DFT results

According to PBEsol, monoclinic AuAlSnSe₄ (C2) (ordered C2 structure) has an average volume per atom of 25.9 Å^3/atom. According to PBEsol, orthorhombic Fe₄Co₄PtNi (Amm2) (-1.5% strain applied along the [001] axis) has a lattice parameter a of 3.538 Å, a lattice parameter b of 3.594 Å, a length of lattice vector c of 17.60 Å, a theoretical density of 10.58 g cm⁻³, a ⟨dNN⟩ of 2.470 Å and a shortest Fe–neighbor distance in the first coordination shell of 2.441 Å. According to GW (G₀W₀@r2SCAN), tetragonal carbon disulphide (CS₂) (P4₂/mnm) (pressurized to 4 GPa) has a calculated smallest direct gap of 4.387 eV. According to PBEsol, monoclinic Pb₂BiNbO₆ (C2/m) has a K0 of 124 GPa.